First-principles data

Calculations on interstitial H in KPd2 (P63/mmc) with r²SCAN yield a H binding energy (one added atom) of 0.80 eV, a partial atomic volume of a single added H atom of 8.4 Å^3 and a change in the cell's net magnetic moment due to a single hydrogen interstitial of 0.00 μ_B.

With r²SCAN, we obtain for the (010) face of monoclinic ThSc₈Ca₃O₁₆ (P2₁) a γ_surf of 1.1 J/m².

With r²SCAN+rVV10, we obtain for monoclinic La₂Ba₉S₁₂ (C2/m) a shear modulus of 25 GPa and a Young's modulus of elasticity of 63 GPa.

Calculations on monoclinic Bi₂SrO₄ (C2/m) (orbitals: Bi O Sr) with r²SCAN+rVV10 yield a Sr-d weight at the VBM (freestanding layer) of 1 %, a proportion of bismuth s states at the bottom of the conduction band of a free-standing single layer of 0.00 %, a monolayer CBM Bi(p) fraction of 66 %, a proportion of oxygen s states at the bottom of the conduction band of a free-standing single layer of 13 %, a monolayer CBM O(p) fraction of 13 % and a proportion of strontium s states at the bottom of the conduction band of a free-standing single layer of 0.00 %.

Calculations on orthorhombic SmF₃ (Pnma) with r²SCAN yield a theoretical density of 6.71 g/cm3 and an energy relative to competing phases of -1061 meV/atom. Experimentally, SmF3 (Pnma) has a density of 6.64 g/cm³ (YF3 type, phase obtained by shock compression).

Calculations on orthorhombic ZnPbO₂ (Pnnm) with r²SCAN yield a V/N of 18 Å³ per atom.

With r²SCAN+rVV10, we obtain for rhombohedral Ca₃SrSe₄ (R-3m) a theoretical density of 4.04 g/cm3, an energy relative to competing phases of 8 meV/atom and an E_coh of 4.76 eV per atom.

Calculations on trigonal SnMg₃Li₂P₄ (P-3m1) with r²SCAN yield a V/N of 20 Å³ per atom.